First-principles data

C18H30N12NiO8S6 [P-1, no. 2] was studied in r²SCAN+rVV10, where its calculated bandgap equals 1.95 eV.
CsOCN [Ima2] was studied in DFT-r2SCAN, where its calculated bandgap equals 5.09 eV.
Within DFT-r2SCAN, Bi2CaO6Sc [R3, no. 146] is found to have a calculated bandgap of 0.18 eV.
Within DFT-r2SCAN, CeEuNi2Sn4 [Amm2, no. 38] is found to have a calculated bandgap of 0.00 eV.
Within DFT-r2SCAN, Cr4Fe3MnZr4 [Amm2, no. 38] is found to have a calculated bandgap of 0.00 eV.
BaHg2F8 [C2] was studied in DFT-HSE06, where its calculated bandgap equals 2.24 eV.
Cu6Sn5Yb3 [Immm, no. 71] was studied in DFT-r2SCAN, where its calculated bandgap equals 0.00 eV.
CoNi3Ga4 [I4/mmm] was studied in DFT-r2SCAN, where its calculated bandgap equals 0.00 eV.